Calculated properties

Task: estimate the r2SCAN result for BaF6Os (No. 166).
Answer: average volume per atom 14.8 A^3/atom

Task: estimate the r2SCAN result for Ba2Rh (No. 136).
Answer: average volume per atom 40.8 A^3/atom

Q: What does PBEsol give for Mg3Zr4 (No. 176)?
A: The average volume per atom is 22.0 A^3/atom.

Task: estimate the vdW-DF2 result for ClGeI3Rb2 (No. 71).
Answer: average volume per atom 44.0 A^3/atom